DFT results

r2SCAN run on α-calcium pentafluoroaluminate (C2/c), calculated at 300 K finished: frequency below which phonons contribute 50% of κL in 100 nm grains = 103 cm^-1, frequency below which phonons contribute 90% of κL in 100 nm grains = 400 cm^-1
r2SCAN+U run on MgNi2IrO6 (R3), at 300 K finished: frequency below which phonons contribute 50% of κL in 100 nm grains = 90 cm^-1, frequency below which phonons contribute 90% of κL in 100 nm grains = 166 cm^-1
r2SCAN+rVV10 run on barium aluminum tin sulfide BaAl2SnS6 (C2/c), calculated at 600 K finished: frequency below which phonons contribute 50% of κL in 100 nm grains = 43 cm^-1, frequency below which phonons contribute 90% of κL in 100 nm grains = 187 cm^-1
r2SCAN+rVV10 run on In2Te5 (diindium pentatelluride) (I4/m), calculated at 300 K finished: frequency below which phonons contribute 50% of κL in 100 nm grains = 33 cm^-1, frequency below which phonons contribute 90% of κL in 100 nm grains = 75 cm^-1
r2SCAN run on yttrium chromium sulfide Y3CrS6 (Pnnm), calculated at 300 K finished: frequency below which phonons contribute 50% of κL in 100 nm grains = 84 cm^-1, frequency below which phonons contribute 90% of κL in 100 nm grains = 179 cm^-1
r2SCAN run on RhAsTe (P213), calculated at 600 K finished: frequency below which phonons contribute 50% of κL in 100 nm grains = 84 cm^-1, frequency below which phonons contribute 90% of κL in 100 nm grains = 170 cm^-1
r2SCAN run on SrP2O6 (strontium metaphosphate) (P21/c), calculated at 600 K finished: frequency below which phonons contribute 50% of κL in 100 nm grains = 95 cm^-1, frequency below which phonons contribute 90% of κL in 100 nm grains = 784 cm^-1
r2SCAN+U run on SnVO(PO4) (P-1), calculated at 300 K finished: frequency below which phonons contribute 50% of κL in 100 nm grains = 89 cm^-1, frequency below which phonons contribute 90% of κL in 100 nm grains = 409 cm^-1
r2SCAN run on barium copper oxide BaCu2O4 (I41/a), calculated at 600 K finished: frequency below which phonons contribute 50% of κL in 100 nm grains = 62 cm^-1, frequency below which phonons contribute 90% of κL in 100 nm grains = 208 cm^-1
r2SCAN+rVV10 run on HgCd3S4 (Pmn21), at 300 K finished: frequency below which phonons contribute 50% of κL in 100 nm grains = 52 cm^-1, frequency below which phonons contribute 90% of κL in 100 nm grains = 114 cm^-1
r2SCAN run on strontium platinum oxide Sr4PtO6 (R-3c), calculated at 300 K finished: frequency below which phonons contribute 50% of κL in 100 nm grains = 74 cm^-1, frequency below which phonons contribute 90% of κL in 100 nm grains = 181 cm^-1
r2SCAN run on CaMgP2O7 (P-1), at 600 K finished: frequency below which phonons contribute 50% of κL in 100 nm grains = 104 cm^-1, frequency below which phonons contribute 90% of κL in 100 nm grains = 585 cm^-1
r2SCAN run on BaSiN2 (Cmce), at 300 K finished: frequency below which phonons contribute 50% of κL in 100 nm grains = 115 cm^-1, frequency below which phonons contribute 90% of κL in 100 nm grains = 480 cm^-1
r2SCAN+rVV10 run on Rb2S2 (rubidium disulfide) (Immm), calculated at 300 K finished: frequency below which phonons contribute 50% of κL in 100 nm grains = 35 cm^-1, frequency below which phonons contribute 90% of κL in 100 nm grains = 61 cm^-1
r2SCAN+rVV10 run on TlBiPo2 (R-3m), calculated at 300 K finished: frequency below which phonons contribute 50% of κL in 100 nm grains = 30 cm^-1, frequency below which phonons contribute 90% of κL in 100 nm grains = 69 cm^-1
r2SCAN+rVV10 run on Sr2ZnSbN (P21/m), calculated at 300 K finished: frequency below which phonons contribute 50% of κL in 100 nm grains = 61 cm^-1, frequency below which phonons contribute 90% of κL in 100 nm grains = 112 cm^-1
r2SCAN run on Mg2SnGeN4 (Pmn21), calculated at 300 K finished: frequency below which phonons contribute 50% of κL in 100 nm grains = 114 cm^-1, frequency below which phonons contribute 90% of κL in 100 nm grains = 293 cm^-1
r2SCAN run on MnGa2S4 (manganese thiogallate) (I-4), calculated at 300 K finished: frequency below which phonons contribute 50% of κL in 100 nm grains = 60 cm^-1, frequency below which phonons contribute 90% of κL in 100 nm grains = 101 cm^-1
r2SCAN+rVV10 run on AlSiTe (R-3m), calculated at 300 K finished: frequency below which phonons contribute 50% of κL in 100 nm grains = 86 cm^-1, frequency below which phonons contribute 90% of κL in 100 nm grains = 194 cm^-1
r2SCAN+U run on Ba3MnNb2O9 (barium manganese niobate) (P-3m1), calculated at 300 K finished: frequency below which phonons contribute 50% of κL in 100 nm grains = 100 cm^-1, frequency below which phonons contribute 90% of κL in 100 nm grains = 296 cm^-1
r2SCAN+U run on Mn4SiO7 (P63), calculated at 300 K finished: frequency below which phonons contribute 50% of κL in 100 nm grains = 81 cm^-1, frequency below which phonons contribute 90% of κL in 100 nm grains = 261 cm^-1
r2SCAN run on barium strontium niobium oxide Ba3Sr3NbO8 (R-3m), calculated at 300 K finished: frequency below which phonons contribute 50% of κL in 100 nm grains = 59 cm^-1, frequency below which phonons contribute 90% of κL in 100 nm grains = 281 cm^-1
r2SCAN run on Mg3Se2S (Immm), calculated at 300 K finished: frequency below which phonons contribute 50% of κL in 100 nm grains = 90 cm^-1, frequency below which phonons contribute 90% of κL in 100 nm grains = 207 cm^-1
r2SCAN run on MgSn2O5 (Cmcm), at 600 K finished: frequency below which phonons contribute 50% of κL in 100 nm grains = 82 cm^-1, frequency below which phonons contribute 90% of κL in 100 nm grains = 326 cm^-1